DFT results

According to vdW-DF3-opt2, monoclinic TiTe3 (P21/m, #11) has a net spin moment of 0.00 μB per atom. At the r2SCAN level, monoclinic Ag6In (C2/m, #12) shows a net spin moment of 0.00 μB per atom. According to r2SCAN+rVV10, trigonal Mg5O(OH)8 (P-3m1, #164) has a net spin moment of 0.00 μB per atom. At the HSEsol level, Ag4Cu4Al8Te15S (P1) shows a net spin moment of 0.00 μB per atom. According to r2SCAN, monoclinic Cu16MnFe8Si7Se32 (C2, #5) (remark: the magnetic order is undecided) has a net spin moment of 0.00 μB per atom. At the r2SCAN level, orthorhombic TiMn6Al5 (Immm, #71) shows a net spin moment of 1.53 μB per atom. At the r2SCAN level, orthorhombic Sr2RhZn (Pnma, #62) shows a net spin moment of 0.00 μB per atom. At the r2SCANh level, monoclinic Bi3InTa12O36 (Cm, #8) shows a net spin moment of 0.00 μB per atom.